Crystal	Case	Method	Remark	ΔE for filling V_O with ½Cl2 (q = 0 → +1, EF = E_CBM, negative if favorable) [eV]	ΔE for filling V_O with ½Cl2 (q = +2 → +1, EF = E_CBM, negative if favorable) [eV]
Cl on O's site in amorphous InGaZnO4 (cooled at 3 K/ps)	at an O site originally bonded to Ga at 1.84 Å, In at 2.06 Å, In at 2.12 Å	r2SCAN	a learned potential made the glass; not checked against measurements; one site in one model	-1.69	-1.39